Simulation summary

| crystal | symmetry | case | theory | remark | result |
|---|---|---|---|---|---|
| orthorhombic Hf2Nb3WN6 | #38 | - | MS-B86bl | - | density of states within about 0.4 eV of the Fermi level 0.303 states/eV per atom |
| orthorhombic Li5MnPt6 | #71 | non-spin-polarized | PBEsol | - | density of states within about 0.4 eV of the Fermi level 0.743 states/eV per atom; energy relative to the ferromagnetic start 911.5 meV per Mn atom |
| tetragonal Ru2Cu3PtAl6 | #123 | - | BLYP | - | density of states within about 0.4 eV of the Fermi level 0.282 states/eV per atom |
| orthorhombic MnFe5Co6 | #65 | - | PBEsol | doubtful | density of states within about 0.4 eV of the Fermi level 1.354 states/eV per atom; spin polarisation near the Fermi level -9.03 %; largest spin moment on one atom 2.261 μB |
| trigonal Sn3Pt2Se10 | #164 | (0001) plane strained biaxially by +2%, remaining dimensions unchanged | rev-vdW-DF2 | - | density of states within about 0.4 eV of the Fermi level 0.206 states/eV per atom; energy relative to the unstrained cell 9.076 meV/atom; mean in-plane stress, positive in tension 2.951 GPa |
| tetragonal FeNi4PdSb | #123 | cell parameters taken from FePt4PdSb | r²SCAN | doubtful | density of states within about 0.4 eV of the Fermi level 0.706 states/eV per atom; largest spin moment on one atom 3.435 μB |
| triclinic Mo4Se6TeS | #1 | - | rVV10 | - | density of states within about 0.4 eV of the Fermi level 0.337 states/eV per atom |
| orthorhombic NiAuZn10 | #44 | - | PBEsol | - | density of states within about 0.4 eV of the Fermi level 0.241 states/eV per atom |
| tetragonal MnSnNi6 | #123 | - | AM05 | - | density of states within about 0.4 eV of the Fermi level 1.083 states/eV per atom; spin polarisation near the Fermi level 10.27 %; largest spin moment on one atom 3.047 μB |
| orthorhombic SnMoS4 | #51 | - | optB88-vdW | - | density of states within about 0.4 eV of the Fermi level 0.348 states/eV per atom |
| tetragonal FeSn4 | #124 | - | LDA | - | density of states within about 0.4 eV of the Fermi level 0.561 states/eV per atom |
| rhombohedral TaNbMo12 | #148 | (0001) in-plane biaxial strain of -0.75% | HSE06 | - | density of states within about 0.4 eV of the Fermi level 0.414 states/eV per atom |
| monoclinic Y4Hf2As5P | #8 | -2.4% [010] uniaxial strain | BEEF-vdW | - | density of states within about 0.4 eV of the Fermi level 0.289 states/eV per atom |
| hexagonal Mn5Si3 | #193 | - | r²SCAN | doubtful: the average over energy may be far from the value at the Fermi level itself, and can even change the other way | density of states within about 0.4 eV of the Fermi level 0.937 states/eV per atom |
| tetragonal BaCaMnCoO5 | #139 | -1% [001] uniaxial strain | r²SCAN | - | density of states within about 0.4 eV of the Fermi level 0.211 states/eV per atom; spin polarisation near the Fermi level -65.86 %; largest spin moment on one atom 3.329 μB; energy relative to the unstrained cell 2.887 meV/atom; uniaxial stress, positive in tension -3.634 GPa |
| tetragonal Fe7Pt3PdNi3 | #99 | - | r²SCAN | - | density of states within about 0.4 eV of the Fermi level 0.691 states/eV per atom; spin polarisation near the Fermi level -57.72 %; shear modulus (Hill average) 80.95 GPa; Young's modulus (Hill average) 213.9 GPa; elastic constant C11 341.0 GPa; elastic constant C12 95.57 GPa |
| orthorhombic CrMnSb2O8 | #65 | applied [010]–[100] shear of +1.5% | PBEsol | - | density of states within about 0.4 eV of the Fermi level 0.248 states/eV per atom; spin polarisation near the Fermi level 58.67 %; largest spin moment on one atom 3.046 μB; energy relative to the unstrained cell 0.306 meV/atom; shear stress 0.600 GPa |
| TiVB2 | P21/c | - | vdW-DF | - | density of states within about 0.4 eV of the Fermi level 0.441 states/eV per atom |
| cubic Hf4GaO8 | #216 | (001) in-plane biaxial strain of -1% | BLYP | - | density of states within about 0.4 eV of the Fermi level 0.230 states/eV per atom |
| monoclinic MgAg2TeSe4 | #10 | - | HSE06 | - | density of states within about 0.4 eV of the Fermi level 0.134 states/eV per atom |
| L12 PtNi3 | Pm-3m | spins alternating (111) planes | vdW-DF-cx | - | density of states within about 0.4 eV of the Fermi level 2.045 states/eV per atom; largest spin moment on one atom 0.000 μB |
| triclinic TaMo4Se10 | #1 | pressurized to 1.5 GPa | rev-vdW-DF2 | - | density of states within about 0.4 eV of the Fermi level 0.349 states/eV per atom |
| monoclinic Cu4SnGeTe6 | #8 | -0.5% [010] uniaxial strain | LDA | - | density of states within about 0.4 eV of the Fermi level 0.230 states/eV per atom |
| tetragonal HfFe4Al8 | #139 | pressurized to 10 GPa | PBEsol | - | density of states within about 0.4 eV of the Fermi level 0.520 states/eV per atom; spin polarisation near the Fermi level -9.32 %; largest spin moment on one atom 1.141 μB; magnetocrystalline anisotropy (positive for an easy axis) -0.116 meV/atom; magnetocrystalline anisotropy per volume (positive for an easy axis) -1.446 MJ/m³; orbital moment of the most magnetic element 0.024 μB |
| Co2Au10InSn3 | Cm | no spin | HSE06 | doubtful: it relaxed to a cell whose proportions differ from the given one's by over 8% | density of states within about 0.4 eV of the Fermi level 0.347 states/eV per atom; energy relative to the ferromagnetic start 1854 meV per Co atom |
| rhombohedral Ag8In3Sb | #160 | - | LDA | doubtful: the k-mesh, or the interpolation on it, may be too coarse | density of states within about 0.4 eV of the Fermi level 0.290 states/eV per atom |
| orthorhombic K7CuO4 | #44 | - | r²SCAN | - | density of states within about 0.4 eV of the Fermi level 0.387 states/eV per atom |
| V10Ru | C2/m | - | r2SCAN+D3(BJ)-ATM+SOC | - | density of states within about 0.4 eV of the Fermi level 1.242 states/eV per atom |
| orthorhombic Co5PdAl6 | #65 | +1.5% [010] uniaxial strain | r²SCAN | - | density of states within about 0.4 eV of the Fermi level 0.379 states/eV per atom; spin polarisation near the Fermi level 38.33 %; largest spin moment on one atom 0.703 μB |
| tetragonal Ti2NbCu6Al3 | #123 | (001) in-plane biaxial strain of -1.5% | HSE06 | - | density of states within about 0.4 eV of the Fermi level 0.381 states/eV per atom; spin polarisation near the Fermi level 1.16 %; largest spin moment on one atom 0.851 μB; energy relative to the unstrained cell 2.213 meV/atom; mean in-plane stress, positive in tension -2.049 GPa |
| triclinic Cu4Ag2Al9 | #2 | - | PBEsol | - | density of states within about 0.4 eV of the Fermi level 0.320 states/eV per atom; energy relative to the C2 order -0.065 meV/atom |
| rhombohedral WCo4NiSi9 | #160 | uniaxial [1-100] strain of -3.6%, laterally clamped | r2SCAN+rVV10 | - | density of states within about 0.4 eV of the Fermi level 0.309 states/eV per atom |